Calculated properties

Task: estimate the DFT-LDA result for Mg2Zn2CdS5 (Cm) (remark: doubtful: it includes the strain energy of another functional's geometry).
Answer: enthalpy of mixing ΔH$_{mix}$ from the Imm2 end members Mg$_{2}$Zn$_{3}$S$_{5}$ and Mg$_{2}$Cd$_{3}$S$_{5}$ 3.782 meV atom⁻¹